Simulation summary

According to one-shot HSE06 on r2SCAN+rVV10 orbitals and geometries, a free-standing (-111) film of 5 cation layers cut from monoclinic (P21/c) Hf0.5Zr0.5O2 (Hf and Zr in alternate planes, with 4 × (O replaced by NH) on each face per 44 Å² cell) (remark: not checked against measurements; sensitive to the arrangement of H) has a change in ionization potential relative to the bare film (from the bulk VBM, averaged over both surfaces) of -2.24 eV. According to r2SCAN+rVV10, a slab model of the orthorhombic Pbcn ZrO2 (010) surface (free-standing, 6 cation layers) (Miller indices referred to a 5.0 × 5.6 × 5.2 Å cell, 1 H2O adsorbed per 26 Å² surface cell on each side) (remark: not checked against measurements; the Pbcn crystal isn't quite a minimum; the bare film is only metastable; it may have no barrier to the lower form; sensitive to the arrangement of H; only metastable) has a change in ionization potential relative to the bare film (from the bulk VBM, averaged over both surfaces) of 2.38 eV.